Q: What does DFT (r2SCAN) give for an O atom (bonded to 2 In and 1 Ga; 3.09 Å from the defect) at interstitial H (charge -1; as H on metal; nearest metals In at 1.8 Å, In at 2.0 Å, In at 3.0 Å, In at 3.4 Å and Ga at 3.5 Å) in amorphous In-Ga oxide (In:Ga = 2:1) (remark: not checked against measurements; a learned potential made the glass; usually not the lowest form at this charge; includes a lasting rearrangement of the glass; without the cell's charged background, about 0.2 eV higher per unit of positive charge; with the core hole its sign may differ)?
A: The O 1s binding energy shift in the initial-state approximation, relative to the O mean in the pristine film is -0.10 eV and the O 1s binding energy shift without final-state effects, relative to the same atom in the absence of the defect is 0.31 eV.

Q: What does DFT (r2SCAN) give for an O atom (bonded to 3 In; 2.97 Å from the defect) at an O vacancy (charge +2; the missing O was bonded to 3 In and 1 Zn; nearest metals In at 2.3 Å, In at 2.3 Å, Zn at 2.5 Å, In at 2.5 Å and Ga at 3.4 Å) in non-crystalline In–Ga–Zn oxide with [In]:[Ga]:[Zn] = 3:2:1 (remark: not checked against measurements; a learned potential made the glass; includes a lasting rearrangement of the glass; without the cell's charged background, about 0.2 eV higher per unit of positive charge; with the core hole its sign may differ)?
A: The O 1s binding energy shift in the initial-state approximation, relative to the O mean in the pristine film is -0.58 eV and the O 1s binding energy shift without final-state effects, relative to the same atom in the absence of the defect is 0.01 eV.

Task: estimate the DFT (r2SCAN) result for an O atom (bonded to 3 Ga and 1 Zn; 3.71 Å from the defect) at an O vacancy holding one H (charge -1; as H on metal; the missing O was bonded to 1 In, 1 Ga and 2 Zn; nearest metals Zn at 1.9 Å, Zn at 2.0 Å, Ga at 2.2 Å, In at 2.2 Å and Ga at 3.4 Å) in non-crystalline In–Ga–Zn oxide with [In]:[Ga]:[Zn] = 1:4:1 (remark: not checked against measurements; a learned potential made the glass; metals trap two of the electrons, and in HSE06 such forms are almost never as stable as charge +1; includes a lasting rearrangement of the glass; without the cell's charged background, about 0.2 eV higher per unit of positive charge; with the core hole its sign may differ).
Answer: O 1s binding energy shift in the initial-state approximation, relative to the O mean in the pristine film 0.49 eV and O 1s binding energy shift without final-state effects, relative to the same atom in the absence of the defect 0.16 eV

Q: What does DFT (r2SCAN) give for an O atom (bonded to 2 In and 1 Zn; 3.25 Å from the defect) at interstitial H (charge -1; as H on metal; nearest metals In at 1.8 Å, In at 2.3 Å, In at 2.4 Å, In at 3.6 Å and In at 3.7 Å) in amorphous In-Zn oxide (In:Zn = 5:1) (remark: not checked against measurements; a learned potential made the glass; usually not the lowest form at this charge; includes a lasting rearrangement of the glass; without the cell's charged background, about 0.2 eV higher per unit of positive charge; with the core hole its sign may differ)?
A: The O 1s binding energy shift in the initial-state approximation, relative to the O mean in the pristine film is -0.33 eV and the O 1s binding energy shift without final-state effects, relative to the same atom in the absence of the defect is 0.14 eV.

Q: What does DFT (r2SCAN) give for an O atom (neighbours Ga at 1.83 Å (which has 4 O), Zn at 1.90 Å (4 O), Zn at 2.08 Å (4 O); 2.6 Å from the defect) at an O vacancy with one H 2.5 Å away (charge -1; as H on metal; the missing O was bonded to 1 Ga and 2 Zn; the metals nearest to the vacant site are Zn at 1.3 Å, Ga at 1.7 Å, Ga at 2.8 Å, Zn at 2.9 Å and Zn at 3.4 Å) in non-crystalline In–Ga–Zn oxide with [In]:[Ga]:[Zn] = 1:3:6 (remark: not checked against measurements; a learned potential made the glass; metals trap two of the electrons, and in HSE06 such forms are almost never as stable as charge +1; without the cell's charged background, about 0.2 eV higher per unit of positive charge; with the core hole its sign may differ)?
A: The O 1s binding energy shift in the initial-state approximation, relative to the O mean in the pristine film is -0.46 eV and the O 1s binding energy shift without final-state effects, relative to the same atom in the absence of the defect is -0.91 eV.

Q: What does DFT (r2SCAN) give for an O atom (bonded to 3 In and 1 Zn; 3.64 Å from the defect) at an O vacancy with one H 2.3 Å away (charge -1; as H on metal; the missing O was bonded to 1 In and 3 Zn; the metals nearest to the vacant site are In at 1.9 Å, Zn at 2.0 Å, Zn at 2.2 Å, Zn at 2.2 Å and In at 3.0 Å) in a-In-Zn-O (cation ratio In:Zn = 1:1) (remark: not checked against measurements; a learned potential made the glass; it may ionize in a larger cell; metals trap two of the electrons, and in HSE06 such forms are almost never as stable as charge +1; without the cell's charged background, about 0.2 eV higher per unit of positive charge; with the core hole its sign may differ)?
A: The O 1s binding energy shift in the initial-state approximation, relative to the O mean in the pristine film is -0.23 eV and the O 1s binding energy shift without final-state effects, relative to the same atom in the absence of the defect is -0.09 eV.

Task: estimate the DFT (r2SCAN) result for an O atom (bonded to 2 Ga; 1.75 Å from the defect) at interstitial H (charge -1; as a hydroxyl; nearest metals Zn at 2.3 Å, Ga at 2.6 Å, In at 2.7 Å, In at 2.7 Å and In at 2.8 Å) in non-crystalline In–Ga–Zn oxide with [In]:[Ga]:[Zn] = 1:2:1 (remark: not checked against measurements; a learned potential made the glass; metals trap two of the electrons, and in HSE06 such forms are almost never as stable as charge +1; includes a lasting rearrangement of the glass; without the cell's charged background, about 0.2 eV higher per unit of positive charge; with the core hole its sign may differ).
Answer: O 1s binding energy shift in the initial-state approximation, relative to the O mean in the pristine film -0.02 eV and O 1s binding energy shift without final-state effects, relative to the same atom in the absence of the defect 0.90 eV

Q: What does DFT (r2SCAN) give for an O atom (bonded to 1 Ga and 3 Zn; 3.30 Å from the defect) at an O vacancy (charge +2; the missing O was bonded to 2 Ga and 1 Zn; nearest metals Ga at 1.7 Å, Ga at 2.3 Å, Zn at 2.5 Å, Ga at 3.4 Å and Zn at 3.7 Å) in non-crystalline In–Ga–Zn oxide with [In]:[Ga]:[Zn] = 2:3:1 (remark: not checked against measurements; a learned potential made the glass; includes a lasting rearrangement of the glass; without the cell's charged background, about 0.2 eV higher per unit of positive charge; with the core hole its sign may differ)?
A: The O 1s binding energy shift in the initial-state approximation, relative to the O mean in the pristine film is 0.58 eV and the O 1s binding energy shift without final-state effects, relative to the same atom in the absence of the defect is -0.02 eV.

Task: estimate the DFT (r2SCAN) result for an O atom (bonded to 4 In; 3.04 Å from the defect) at an O vacancy (charge 0; the missing O was bonded to 4 In; nearest metals In at 1.9 Å, In at 2.0 Å, In at 2.4 Å, In at 2.5 Å and In at 3.6 Å) in In2O3 (amorphous) (remark: not checked against measurements; a learned potential made the glass; it may ionize in a larger cell; with the core hole its sign may differ).
Answer: O 1s binding energy shift in the initial-state approximation, relative to the O mean in the pristine film -0.09 eV and O 1s binding energy shift without final-state effects, relative to the same atom in the absence of the defect 0.14 eV

Task: estimate the DFT (r2SCAN) result for an O atom (neighbours Zn at 1.89 Å (which has 4 O), Zn at 1.94 Å (3 O), In at 2.05 Å (4 O), Zn at 2.33 Å (5 O); 3.89 Å from the defect) at an O vacancy with one H 2.7 Å away (charge -1; as H on metal; the missing O was bonded to 1 In and 3 Zn; the metals nearest to the vacant site are In at 1.4 Å, Zn at 2.2 Å, Zn at 2.4 Å, Zn at 3.0 Å and In at 3.2 Å) in InGaZnO4 (amorphous) (remark: not checked against measurements; a learned potential made the glass; metals trap two of the electrons, and in HSE06 such forms are almost never as stable as charge +1; includes a lasting rearrangement of the glass; without the cell's charged background, about 0.2 eV higher per unit of positive charge; with the core hole its sign may differ).
Answer: O 1s binding energy shift in the initial-state approximation, relative to the O mean in the pristine film -0.67 eV and O 1s binding energy shift without final-state effects, relative to the same atom in the absence of the defect -0.78 eV

Q: What does DFT (r2SCAN) give for an O atom (bonded to 4 Zn; 3.77 Å from the defect) at interstitial H (charge +1; as a hydroxyl; nearest metals Zn at 2.5 Å, Zn at 2.5 Å, Ga at 2.7 Å, Zn at 2.9 Å and Zn at 3.3 Å) in a-Ga-Zn-O (cation ratio Ga:Zn = 1:5) (remark: not checked against measurements; a learned potential made the glass; without the cell's charged background, about 0.2 eV higher per unit of positive charge; with the core hole its sign may differ)?
A: The O 1s binding energy shift in the initial-state approximation, relative to the O mean in the pristine film is -0.12 eV and the O 1s binding energy shift without final-state effects, relative to the same atom in the absence of the defect is 0.04 eV.

Task: estimate the DFT (r2SCAN) result for an O atom (bonded to 3 Ga; to 4 Ga without the defect; 3.99 Å from the defect) at an O vacancy holding one H (charge -1; as H on metal; the missing O was bonded to 2 Ga and 1 Zn; nearest metals Ga at 1.7 Å, Zn at 2.0 Å, Ga at 2.5 Å, Zn at 3.0 Å and Ga at 3.1 Å) in a-Ga-Zn-O (cation ratio Ga:Zn = 2:1) (remark: not checked against measurements; a learned potential made the glass; metals trap two of the electrons; without the cell's charged background, about 0.2 eV higher per unit of positive charge; with the core hole its sign may differ).
Answer: O 1s binding energy shift in the initial-state approximation, relative to the O mean in the pristine film 0.20 eV and O 1s binding energy shift without final-state effects, relative to the same atom in the absence of the defect 0.55 eV

Q: What does DFT (r2SCAN) give for an O atom (bonded to 2 In and 2 Ga; 3.83 Å from the defect) at an O vacancy holding two H (charge +2; as one H on metal and a hydroxyl; the missing O was bonded to 3 Ga; nearest metals Ga at 1.9 Å, Ga at 1.9 Å, Ga at 3.1 Å, Ga at 3.8 Å and Ga at 3.9 Å) in a-In-Ga-O (cation ratio In:Ga = 1:5) (remark: not checked against measurements; a learned potential made the glass; without the cell's charged background, about 0.2 eV higher per unit of positive charge; with the core hole its sign may differ)?
A: The O 1s binding energy shift in the initial-state approximation, relative to the O mean in the pristine film is 0.66 eV and the O 1s binding energy shift without final-state effects, relative to the same atom in the absence of the defect is 0.15 eV.

Q: What does DFT (r2SCAN) give for an O atom (bonded to 1 In, 1 Ga and 1 Zn; 3.75 Å from the defect) at an O vacancy (charge 0; the missing O was bonded to 2 In, 1 Ga and 1 Zn; nearest metals Zn at 1.7 Å, Ga at 1.7 Å, In at 2.4 Å, In at 2.4 Å and Ga at 3.3 Å) in non-crystalline In–Ga–Zn oxide with [In]:[Ga]:[Zn] = 4:1:1 (remark: not checked against measurements; a learned potential made the glass; with the core hole its sign may differ)?
A: The O 1s binding energy shift in the initial-state approximation, relative to the O mean in the pristine film is -0.22 eV and the O 1s binding energy shift without final-state effects, relative to the same atom in the absence of the defect is -0.03 eV.

Q: What does DFT (r2SCAN) give for an O atom (bonded to 1 Ga and 2 Zn; 3.06 Å from the defect) at interstitial H (charge -1; as H on metal; nearest metals Zn at 1.6 Å, Zn at 1.8 Å, Ga at 2.9 Å, Zn at 3.2 Å and Zn at 3.3 Å) in a-Ga-Zn-O (cation ratio Ga:Zn = 1:1) (remark: not checked against measurements; a learned potential made the glass; usually not the lowest form at this charge; without the cell's charged background, about 0.2 eV higher per unit of positive charge; with the core hole its sign may differ)?
A: The O 1s binding energy shift in the initial-state approximation, relative to the O mean in the pristine film is -0.20 eV and the O 1s binding energy shift without final-state effects, relative to the same atom in the absence of the defect is 0.11 eV.

Q: What does DFT (r2SCAN) give for an O atom (bonded to 4 Zn; 3.07 Å from the defect) at two interstitial H from a split H2 (charge 0; as one H on metal and a hydroxyl; the metals nearest to either H are Zn at 1.6 Å, Zn at 1.7 Å, Zn at 2.5 Å, Zn at 2.5 Å and In at 2.7 Å) in a-In-Zn-O (cation ratio In:Zn = 1:3) (remark: not checked against measurements; a learned potential made the glass; includes a lasting rearrangement of the glass; with the core hole its sign may differ)?
A: The O 1s binding energy shift in the initial-state approximation, relative to the O mean in the pristine film is 0.42 eV and the O 1s binding energy shift without final-state effects, relative to the same atom in the absence of the defect is 0.02 eV.

Task: estimate the DFT (r2SCAN) result for an O atom (bonded to 1 Ga and 2 Zn; 3.73 Å from the defect) at an O vacancy (charge +2; the missing O was bonded to 1 Ga and 2 Zn; nearest metals Zn at 2.0 Å, Ga at 2.0 Å, Zn at 2.2 Å, Ga at 3.2 Å and Zn at 3.2 Å) in a-Ga-Zn-O (cation ratio Ga:Zn = 1:2) (remark: not checked against measurements; a learned potential made the glass; includes a lasting rearrangement of the glass; without the cell's charged background, about 0.2 eV higher per unit of positive charge; with the core hole its sign may differ).
Answer: O 1s binding energy shift in the initial-state approximation, relative to the O mean in the pristine film -0.59 eV and O 1s binding energy shift without final-state effects, relative to the same atom in the absence of the defect -0.10 eV

Task: estimate the DFT (r2SCAN) result for an O atom (bonded to 3 Ga; to 4 Ga without the defect; 1.37 Å from the defect) at an O vacancy with one H 3.9 Å away (charge +1; as H on metal; the missing O was bonded to 3 Ga; the metals nearest to the vacant site are Ga at 1.8 Å, Ga at 2.1 Å, Ga at 2.4 Å, Ga at 2.9 Å and Ga at 3.2 Å) in a-Ga-Zn-O (cation ratio Ga:Zn = 5:1) (remark: not checked against measurements; a learned potential made the glass; without the cell's charged background, about 0.2 eV higher per unit of positive charge; with the core hole its sign may differ).
Answer: O 1s binding energy shift in the initial-state approximation, relative to the O mean in the pristine film 0.63 eV and O 1s binding energy shift without final-state effects, relative to the same atom in the absence of the defect 0.80 eV

Task: estimate the DFT (r2SCAN) result for an O atom (of a hydroxyl; neighbours Zn at 1.92 Å (which has 4 O), Zn at 2.03 Å (5 O), Zn at 2.15 Å (4 O); H at 0.973 Å; 0.97 Å from the defect) at interstitial H (charge +1; as a hydroxyl; nearest metals Zn at 2.4 Å, Zn at 2.5 Å, Zn at 2.7 Å, Zn at 2.8 Å and Ga at 3.1 Å) in amorphous In-Ga-Zn oxide (In:Ga:Zn = 3:1:2) (remark: not checked against measurements; a learned potential made the glass; without the cell's charged background, about 0.2 eV higher per unit of positive charge; with the core hole its sign may differ).
Answer: O 1s binding energy shift in the initial-state approximation, relative to the O mean in the pristine film 0.96 eV and O 1s binding energy shift without final-state effects, relative to the same atom in the absence of the defect 1.23 eV

Task: estimate the DFT (r2SCAN) result for an O atom (bonded to 2 In and 1 Ga; 3.68 Å from the defect) at interstitial H (charge +1; as a hydroxyl; nearest metals In at 2.4 Å, Ga at 2.4 Å, Ga at 2.5 Å, In at 2.6 Å and In at 3.8 Å) in a-In-Ga-O (cation ratio In:Ga = 1:1) (remark: not checked against measurements; a learned potential made the glass; without the cell's charged background, about 0.2 eV higher per unit of positive charge; with the core hole its sign may differ).
Answer: O 1s binding energy shift in the initial-state approximation, relative to the O mean in the pristine film 0.23 eV and O 1s binding energy shift without final-state effects, relative to the same atom in the absence of the defect -0.02 eV

Task: estimate the DFT (r2SCAN) result for an O atom (bonded to 1 Ga and 3 Zn; 3.24 Å from the defect) at an O vacancy holding one H (charge -1; as H on metal; the missing O was bonded to 3 In; nearest metals In at 2.1 Å, In at 2.6 Å, In at 2.6 Å, Ga at 2.6 Å and Ga at 3.1 Å) in non-crystalline In–Ga–Zn oxide with [In]:[Ga]:[Zn] = 2:1:3 (remark: not checked against measurements; a learned potential made the glass; the structure isn't a minimum in HSE06; it may ionize in a larger cell; metals trap two of the electrons, and in HSE06 such forms are almost never as stable as charge +1; without the cell's charged background, about 0.2 eV higher per unit of positive charge; with the core hole its sign may differ).
Answer: O 1s binding energy shift in the initial-state approximation, relative to the O mean in the pristine film -0.12 eV and O 1s binding energy shift without final-state effects, relative to the same atom in the absence of the defect -0.07 eV

Q: What does DFT (r2SCAN) give for an O atom (bonded to 3 In and 1 Zn; 2.73 Å from the defect) at an O vacancy holding two H (charge +2; as one H on metal and a hydroxyl; the missing O was bonded to 2 In and 2 Zn; nearest metals Zn at 2.2 Å, In at 2.2 Å, Zn at 2.3 Å, In at 2.6 Å and In at 2.9 Å) in a-In-Zn-O (cation ratio In:Zn = 2:1) (remark: not checked against measurements; a learned potential made the glass; includes a lasting rearrangement of the glass; without the cell's charged background, about 0.2 eV higher per unit of positive charge; with the core hole its sign may differ)?
A: The O 1s binding energy shift in the initial-state approximation, relative to the O mean in the pristine film is 0.37 eV and the O 1s binding energy shift without final-state effects, relative to the same atom in the absence of the defect is -0.15 eV.

Q: What does DFT (r2SCAN) give for an O atom (bonded to 2 In and 1 Ga; 1.98 Å from the defect) at interstitial H (charge +1; as a hydroxyl; nearest metals In at 2.6 Å, Ga at 2.7 Å, In at 2.7 Å, In at 3.3 Å and In at 3.4 Å) in non-crystalline In–Ga–Zn oxide with [In]:[Ga]:[Zn] = 10:1:1 (remark: not checked against measurements; a learned potential made the glass; includes a lasting rearrangement of the glass; without the cell's charged background, about 0.2 eV higher per unit of positive charge; with the core hole its sign may differ)?
A: The O 1s binding energy shift in the initial-state approximation, relative to the O mean in the pristine film is 0.39 eV and the O 1s binding energy shift without final-state effects, relative to the same atom in the absence of the defect is 0.28 eV.

Q: What does DFT (r2SCAN) give for an O atom (bonded to 2 In and 1 Ga; 2.95 Å from the defect) at interstitial H (charge +1; as a hydroxyl; nearest metals Ga at 2.3 Å, Ga at 2.4 Å, In at 2.8 Å, Ga at 3.0 Å and Ga at 3.0 Å) in a-In-Ga-O (cation ratio In:Ga = 1:2) (remark: not checked against measurements; a learned potential made the glass; without the cell's charged background, about 0.2 eV higher per unit of positive charge; with the core hole its sign may differ)?
A: The O 1s binding energy shift in the initial-state approximation, relative to the O mean in the pristine film is 0.11 eV and the O 1s binding energy shift without final-state effects, relative to the same atom in the absence of the defect is 0.24 eV.

Q: What does DFT (r2SCAN) give for an O atom (bonded to 2 In and 1 Ga; 2.63 Å from the defect) at an O vacancy (charge +2; the missing O was bonded to 2 Ga; nearest metals Ga at 1.6 Å, Ga at 2.7 Å, Zn at 2.8 Å, Ga at 3.1 Å and In at 3.5 Å) in non-crystalline In–Ga–Zn oxide with [In]:[Ga]:[Zn] = 1:3:2 (remark: not checked against measurements; a learned potential made the glass; includes a lasting rearrangement of the glass; without the cell's charged background, about 0.2 eV higher per unit of positive charge; with the core hole its sign may differ)?
A: The O 1s binding energy shift in the initial-state approximation, relative to the O mean in the pristine film is -0.06 eV and the O 1s binding energy shift without final-state effects, relative to the same atom in the absence of the defect is 0.30 eV.

Q: What does DFT (r2SCAN) give for an O atom (bonded to 3 In and 1 Ga; 2.84 Å from the defect) at an O vacancy (charge 0; the missing O was bonded to 3 In and 1 Ga; nearest metals In at 1.7 Å, In at 2.0 Å, Ga at 2.4 Å, In at 2.7 Å and In at 3.6 Å) in a-In-Ga-O (cation ratio In:Ga = 3:1) (remark: not checked against measurements; a learned potential made the glass; with the core hole its sign may differ)?
A: The O 1s binding energy shift in the initial-state approximation, relative to the O mean in the pristine film is 0.55 eV and the O 1s binding energy shift without final-state effects, relative to the same atom in the absence of the defect is 0.20 eV.

Q: What does DFT (r2SCAN) give for an O atom (bonded to 3 Ga; 2.82 Å from the defect) at an O vacancy (charge +2; the missing O was bonded to 4 Ga; nearest metals Ga at 2.1 Å, Ga at 2.2 Å, Ga at 2.3 Å, Ga at 2.5 Å and Ga at 3.4 Å) in amorphous Ga2O3 (remark: not checked against measurements; a learned potential made the glass; without the cell's charged background, about 0.2 eV higher per unit of positive charge; with the core hole its sign may differ)?
A: The O 1s binding energy shift in the initial-state approximation, relative to the O mean in the pristine film is 0.37 eV and the O 1s binding energy shift without final-state effects, relative to the same atom in the absence of the defect is 0.33 eV.

Task: estimate the DFT (r2SCAN) result for an O atom (bonded to 1 In, 1 Ga and 2 Zn; 2.83 Å from the defect) at an O vacancy holding one H (charge -1; as H on metal; the missing O was bonded to 1 In, 1 Ga and 1 Zn; nearest metals Ga at 1.5 Å, Zn at 1.9 Å, In at 2.0 Å, Zn at 3.4 Å and Zn at 3.7 Å) in non-crystalline In–Ga–Zn oxide with [In]:[Ga]:[Zn] = 2:1:2 (remark: not checked against measurements; a learned potential made the glass; it may ionize in a larger cell; metals trap two of the electrons, and in HSE06 such forms are almost never as stable as charge +1; without the cell's charged background, about 0.2 eV higher per unit of positive charge; with the core hole its sign may differ).
Answer: O 1s binding energy shift in the initial-state approximation, relative to the O mean in the pristine film 0.36 eV and O 1s binding energy shift without final-state effects, relative to the same atom in the absence of the defect 0.15 eV

Q: What does DFT (r2SCAN) give for an O atom (bonded to 2 In and 1 Zn; to 2 In and 2 Zn without the defect; 2.74 Å from the defect) at an O vacancy with one H 2.6 Å away (charge -1; as H on metal; the missing O was bonded to 2 In and 1 Zn; the metals nearest to the vacant site are Zn at 1.7 Å, In at 1.7 Å, In at 1.9 Å, In at 3.2 Å and Zn at 3.7 Å) in a-In-Zn-O (cation ratio In:Zn = 1:2) (remark: not checked against measurements; a learned potential made the glass; metals trap two of the electrons, and in HSE06 such forms are almost never as stable as charge +1; without the cell's charged background, about 0.2 eV higher per unit of positive charge; with the core hole its sign may differ)?
A: The O 1s binding energy shift in the initial-state approximation, relative to the O mean in the pristine film is -0.20 eV and the O 1s binding energy shift without final-state effects, relative to the same atom in the absence of the defect is -0.31 eV.

Q: What does DFT (r2SCAN) give for an O atom (bonded to 2 In and 1 Zn; 3.22 Å from the defect) at an O vacancy (charge 0; the missing O was bonded to 2 In and 2 Zn; nearest metals Zn at 1.5 Å, In at 1.9 Å, In at 2.0 Å, Zn at 2.9 Å and Zn at 3.5 Å) in non-crystalline In–Ga–Zn oxide with [In]:[Ga]:[Zn] = 5:1:3 (remark: not checked against measurements; a learned potential made the glass; the structure isn't a minimum in HSE06; with the core hole its sign may differ)?
A: The O 1s binding energy shift in the initial-state approximation, relative to the O mean in the pristine film is -0.22 eV and the O 1s binding energy shift without final-state effects, relative to the same atom in the absence of the defect is -0.10 eV.

Task: estimate the DFT (r2SCAN) result for an O atom (bonded to 2 In, 1 Ga and 1 Zn; 2.73 Å from the defect) at an O vacancy (charge 0; the missing O was bonded to 1 In and 2 Ga; nearest metals In at 1.5 Å, Ga at 1.6 Å, Ga at 2.4 Å, Zn at 2.7 Å and In at 3.4 Å) in non-crystalline In–Ga–Zn oxide with [In]:[Ga]:[Zn] = 3:1:1 (remark: not checked against measurements; a learned potential made the glass; with the core hole its sign may differ).
Answer: O 1s binding energy shift in the initial-state approximation, relative to the O mean in the pristine film -0.14 eV and O 1s binding energy shift without final-state effects, relative to the same atom in the absence of the defect 0.06 eV

Task: estimate the DFT (r2SCAN) result for an O atom (bonded to 3 In and 1 Zn; 2.43 Å from the defect) at an O vacancy holding one H (charge -1; as H on metal; the missing O was bonded to 1 In, 1 Ga and 1 Zn; nearest metals Ga at 1.5 Å, In at 1.8 Å, Zn at 2.1 Å, In at 3.6 Å and In at 3.6 Å) in non-crystalline In–Ga–Zn oxide with [In]:[Ga]:[Zn] = 2:1:1 (remark: not checked against measurements; a learned potential made the glass; it may ionize in a larger cell; metals trap two of the electrons, and in HSE06 such forms are almost never as stable as charge +1; without the cell's charged background, about 0.2 eV higher per unit of positive charge; with the core hole its sign may differ).
Answer: O 1s binding energy shift in the initial-state approximation, relative to the O mean in the pristine film 0.10 eV and O 1s binding energy shift without final-state effects, relative to the same atom in the absence of the defect -0.41 eV